Y2Si3Ge3 [C2/m], 2 + 2 superlattice
functional: r2SCAN+SOC
average volume per atom: 19.8 Å³/atom

orthorhombic Hf₂Zr₂FeCoNi₂ [Amm2], superlattice with 2/2 periodicity
functional: GGA-PBEsol
average volume per atom: 15.7 Å³/atom

tetragonal Sr₄CaCdN₂Bi₂ [P4/mmm], superlattice with 2/2 periodicity
functional: GGA-PBEsol
average volume per atom: 25.5 Å³/atom

tetragonal In₂BPBi₂ [I4̄m2]
functional: LDA
average volume per atom: 27.0 Å³/atom

tetragonal Ir₄Co₃Ni₃ [P4/mmm], superlattice with 1/1 periodicity
functional: PET-OMat-S (machine-learned potential)
average volume per atom: 12.4 Å³/atom

tetragonal Ti₂Fe₂Ni₂GaAl [P4̄m2]
functional: SevenNet-0 (machine-learned potential)
average volume per atom: 12.6 Å³/atom

cubic PdAu [Fd3̄m], superlattice with 2/2 periodicity
functional: GGA-PBEsol
average volume per atom: 16.0 Å³/atom

orthorhombic SnPbSb₂O₄Cl₂ [Amm2]
functional: r²SCAN
average volume per atom: 18.7 Å³/atom

orthorhombic SrCaNi₂Sn₂Ge₄ [Aem2], superlattice with 2/2 periodicity
functional: PET-OMat-S (machine-learned potential)
average volume per atom: 21.0 Å³/atom

CuAgAl2O4 [R-3m], 2 + 2 superlattice
functional: MACE-MPA-0 (machine-learned potential)
average volume per atom: 10.9 Å³/atom

orthorhombic MgGeSbAs [I2₁2₁2₁], superlattice with 3/3 periodicity
functional: PET-MAD-S 1.6 (machine-learned potential)
average volume per atom: 27.9 Å³/atom

rhombohedral K₂TaNbO₆ [R3m], superlattice with 1/1 periodicity
functional: GGA-PBEsol
average volume per atom: 12.7 Å³/atom